Calculated properties

Formula, Symmetry, System, expt., Functional, Result
rhombohedral ordered Hg0.2Zn0.8S0.2Se0.8, "R3m, No. 160", under biaxial strain of +0.5% in the (10-10) plane, -, CAM-B3LYP, "calculated minimum direct band gap 3.580 eV; E_strained − E_unstrained 0.432 meV/atom; average in-plane normal stress (+ tensile, − compressive) 0.579 GPa"
trigonal Mg2SiO4, "P-3m1, No. 164", uniaxial strain ∥ [11-20]: +1.2%, "unstrained Mg2SiO4 (forsterite, Pnma): band gap 8.8 eV (298 K, approximate value)", r2SCANh, calculated minimum direct band gap 6.475 eV
rhombohedral KSbF6, "R-3, No. 148", -, -, HSE06, calculated minimum direct band gap 7.666 eV
LiNbO3-type ZnTiO3, R3c, -4.5% uniaxial strain along [0001], unstrained ZnTiO3 (R-3): band gap 3.06 eV, r2SCAN+D3(BJ)-ATM, calculated minimum direct band gap 3.352 eV